Computed values

| compound | space group | theory | result |
|---|---|---|---|
| AsTeSe | #12 | r²SCAN+rVV10 | hole density of states mass 0.55 m_e; effective density of valence states at 300 K 1e+19 per cm³; distance to the next valence band 0.19 eV |
| TlHg2PdBr8 | #2 | r²SCAN+rVV10 | hole density of states mass 4.6 m_e; effective density of valence states at 300 K 2.5e+20 per cm³; distance to the next valence band of its spin 0.15 eV |
| InSnS2Br | #11 | r²SCAN+rVV10 | hole density of states mass 3.6 m_e; effective density of valence states at 300 K 1.7e+20 per cm³; distance to the next valence band 0.00 eV |
| CaBi2F12 | #2 | r²SCAN+rVV10 | hole density of states mass 29 m_e; effective density of valence states at 300 K 3.9e+21 per cm³; distance to the next valence band 0.00 eV |